DFT results

1. GdRu2 (Fd-3m), on the lattice of GdFe2: GGA-PBEsol near-Fermi-level density of states (DOS, window half-width ≈ 0.2 eV) 1.021 states/eV per atom, largest local spin magnetic moment μ_spin 6.941 μ_B
2. Ti₂CSi (Imm2): HSE (remark: doubtful: the cells may differ in a second way, such as a distortion that only some of them made, so their differences needn't come from the stated change) near-Fermi-level density of states (DOS, window half-width ≈ 0.2 eV) 0.519 states/eV per atom, mean Fermi velocity ⟨vF⟩ 2.916 10⁵ m/s
3. Co₂N (Pnnm), shear strain of +3.6% between the [001] and [100] directions: MS-PBEl near-Fermi-level density of states (DOS, window half-width ≈ 0.2 eV) 0.749 states/eV per atom, energy difference ΔE with respect to the unstrained lattice 4.037 meV/atom, shearing stress (τ) 3.927 GPa
4. CrRh₅ (Cmmm): PBEsol+SOC near-Fermi-level density of states (DOS, window half-width ≈ 0.2 eV) 0.965 states/eV per atom, largest local spin magnetic moment μ_spin 1.286 μ_B, largest magnitude of the atomic orbital moment μL 0.013 μ_B
5. ZnYGaSn (Pmmm): r2SCAN+rVV10 near-Fermi-level density of states (DOS, window half-width ≈ 0.2 eV) 0.416 states/eV per atom
6. TiV₃C₂ (P3m1), in the TiTa₃C₂ lattice: LDA near-Fermi-level density of states (DOS, window half-width ≈ 0.2 eV) 1.151 states/eV per atom, largest local spin magnetic moment μ_spin 0.000 μ_B
7. Pd₄AuSn (C2/m), ε_[001] = -1.5%, uniaxial: GGA-PBEsol near-Fermi-level density of states (DOS, window half-width ≈ 0.2 eV) 0.430 states/eV per atom, energy difference ΔE with respect to the unstrained lattice 1.573 meV/atom, uniaxial stress σ (positive in tension) -2.179 GPa
8. TaMn (Pm3̄m): GGA-PBEsol near-Fermi-level density of states (DOS, window half-width ≈ 0.2 eV) 0.270 states/eV per atom, mean Fermi velocity ⟨vF⟩ 6.491 10⁵ m/s
9. SnSi₄GeC₄ (Cm): r2SCAN+SOC near-Fermi-level density of states (DOS, window half-width ≈ 0.2 eV) 0.079 states/eV per atom
10. BaSrPdGa (R3m), at 2 GPa: HSE near-Fermi-level density of states (DOS, window half-width ≈ 0.2 eV) 0.824 states/eV per atom, mean Fermi velocity ⟨vF⟩ 3.933 10⁵ m/s
11. HfTiNbCu (P4mm): mBEEF near-Fermi-level density of states (DOS, window half-width ≈ 0.2 eV) 1.087 states/eV per atom, mean Fermi velocity ⟨vF⟩ 3.440 10⁵ m/s
12. A15 Zr₃Au: SCAN near-Fermi-level density of states (DOS, window half-width ≈ 0.2 eV) 0.912 states/eV per atom
13. MgFePt₂ (P4/mmm), +0.5% isotropic strain within the (001) plane: HSE near-Fermi-level density of states (DOS, window half-width ≈ 0.2 eV) 0.232 states/eV per atom, spin polarization around the Fermi energy -26.73 %, largest local spin magnetic moment μ_spin 3.705 μ_B, energy difference ΔE with respect to the unstrained lattice 0.556 meV/atom, average of the two in-plane principal stresses (tension taken as positive) 0.890 GPa
14. Y₂AlSi₂ (Immm), -0.5% isotropic strain within the (001) plane: LDA (VWN) near-Fermi-level density of states (DOS, window half-width ≈ 0.2 eV) 0.490 states/eV per atom
15. NbW₄Mo (C2/m): LDA near-Fermi-level density of states (DOS, window half-width ≈ 0.2 eV) 0.416 states/eV per atom
16. Ba₂IrO₄ (I4/mmm), under biaxial strain of +1% in the (110) plane, other dimensions fixed: HSE12+SOC near-Fermi-level density of states (DOS, window half-width ≈ 0.2 eV) 0.167 states/eV per atom, energy difference ΔE with respect to the unstrained lattice 2.604 meV/atom, average of the two in-plane principal stresses (tension taken as positive) 2.651 GPa
17. Sr2Ir2GaSi (P4mm): GGA-PBEsol near-Fermi-level density of states (DOS, window half-width ≈ 0.2 eV) 0.487 states/eV per atom, Voigt–Reuss–Hill shear modulus 39.68 GPa, E_Hill 94.36 GPa, elastic stiffness c11 164.5 GPa, elastic stiffness c12 48.17 GPa, elastic stiffness c13 25.29 GPa
18. CaBi (P6₃/mmc), -0.8% isotropic strain within the (0001) plane: GGA-PBEsol near-Fermi-level density of states (DOS, window half-width ≈ 0.2 eV) 0.342 states/eV per atom, mean Fermi velocity ⟨vF⟩ 7.792 10⁵ m/s, average of the two in-plane principal stresses (tension taken as positive) -0.678 GPa
19. Ti3Pd5 (P4/mmm): HSE near-Fermi-level density of states (DOS, window half-width ≈ 0.2 eV) 0.413 states/eV per atom
20. LuYInGa (P4mm): WC+SOC (remark: doubtful) near-Fermi-level density of states (DOS, window half-width ≈ 0.2 eV) 0.600 states/eV per atom, mean Fermi velocity ⟨vF⟩ 4.332 10⁵ m/s
21. Mg₂NiAg₃ (R3̄m), in the Mg₂NiCu₃ lattice: r²SCAN near-Fermi-level density of states (DOS, window half-width ≈ 0.2 eV) 0.334 states/eV per atom
22. SrCaLa2Au (P4/mmm), on the lattice of SrCaLa2Rh: SG4 near-Fermi-level density of states (DOS, window half-width ≈ 0.2 eV) 1.379 states/eV per atom
23. V6PtIn (Pm-3): HSE near-Fermi-level density of states (DOS, window half-width ≈ 0.2 eV) 0.712 states/eV per atom
24. LuNi₄In (F4̄3m): LAK near-Fermi-level density of states (DOS, window half-width ≈ 0.2 eV) 0.735 states/eV per atom